rev-vdW-DF2//r2SCAN+rVV10 gives the reaction [C3H7O]* + Ru(tmm)(CO)3 → [C3H7O]Ru(tmm)(CO)2* + CO (Ru(tmm)(CO)3 = tricarbonyl(trimethylenemethane)ruthenium) at a full inhibitor layer of isopropanol (bound by iPrOH → C3H7O* + ½ H2; 5.0 per nm²), less one molecule per cell, on clean (100) surface of TiN (supercell area of 1.78 nm²) (remark: not checked against measurements; from a constrained structure, not a true saddle; its electronic state is in doubt; other bonds change too) a ΔE‡ (from the adsorbed state) of 3.82 eV.

rev-vdW-DF2//r2SCAN+rVV10 predicts that MoCl5 adsorbed on a full inhibitor layer of aniline (bound by aniline → C6H6N* + ½ H2; 4.0 per nm²), less one molecule per cell, on ruthenium (0001) surface with an ordered (2×2) oxygen adlayer in hcp hollows at 1/4 monolayer coverage (supercell area of 1.76 nm²) (remark: not checked against measurements) has an energy of molecular adsorption, with negative values meaning bound of -2.88 eV.